Simulation summary

[optB88-vdW//r²SCAN+rVV10] pristine W(110), reaction WOCl4 → WOCl3* + Cl* at a full inhibitor layer of aniline (bound by aniline → C6H6N* + ½ H2; 2.7 per nm²), 1.48 nm² supercell (remark: not checked against measurements; from a constrained structure, not a true saddle): transition-state level, with the zero of energy at the separated reactants = -1.38 eV
[ωB97M-V//r²SCAN+rVV10] a-HfO2 (6.7 OH/nm²), reaction O-H* + ZnEt2 → O-ZnEt* + C2H6 (ZnEt2 = diethylzinc) at a full inhibitor layer of (dimethylamino)trimethylsilane (bound by SiMe3(NMe2) + H* → SiC3H9* + C2H7N; 2.5 per nm²), less one molecule per cell,, 1.19 nm² supercell (remark: not checked against measurements; one patch of a glass that a learned potential made): transition-state level, with the zero of energy at the separated reactants = -0.56 eV, Ea from the adsorbed state = 0.48 eV, ETS(inhibited) − ETS(uninhibited), each at its best site = -0.29 eV, ΔE, separated reactants → adsorbed products = -2.26 eV, overall reaction energy, separated reactants to separated products = -1.84 eV
[RPBE//r²SCAN+rVV10] bare TiN(100) surface, reaction Mn(EtCp)2 → C14H17Mn* + H* (by C-H scission, on the surface's metal atoms; Mn(EtCp)2 = bis(ethylcyclopentadienyl)manganese), 1.16 nm² supercell (remark: r2SCAN+rVV10 missed its lab check on barriers; crowded by its periodic images; the gas's spin state is unsure): transition-state level, with the zero of energy at the separated reactants = 0.50 eV
[r²SCAN+rVV10] pristine Ru(0001), reaction Ru(tmm)(CO)3 → C7H5O3Ru* + H* (by C-H scission; Ru(tmm)(CO)3 = tricarbonyl(trimethylenemethane)ruthenium) at a full inhibitor layer of octylphosphonic acid (bound by OctPO3H2 → PC8H18O3* + ½ H2; 5.7 per nm²), 1.57 nm² supercell (remark: not checked against measurements; an inhibitor lifts off the surface, over an unknown barrier; from a constrained structure, not a true saddle; includes a rearrangement of the surface; the inhibitors move aside, over an unknown barrier): transition-state level, with the zero of energy at the separated reactants = 8.15 eV, Ea from the adsorbed state = 8.48 eV, ETS(inhibited) − ETS(uninhibited), each at its best site = 11.78 eV
[rev-vdW-DF2//r²SCAN+rVV10] pristine Cu(111), reaction C8H17S* + H2 → OctSH + H* at a full inhibitor layer of 1-octanethiol (bound by OctSH → C8H17S* + ½ H2; 6.1 per nm²), 1.48 nm² supercell (remark: r2SCAN+rVV10 missed its lab check on layers' densities and losses; a higher saddle may lie on the way): transition-state level, with the zero of energy at the separated reactants = 1.19 eV, largest step barrier relative to a minimum on the path = 0.80 eV